DFT results

HSE06 hybrid DFT run on Mg2Cd2HgSeTe4 (space group Cm, No. 8), biaxial ε∥ = -1%, (010) plane finished: volume per atom = 33.0 Å³ per atom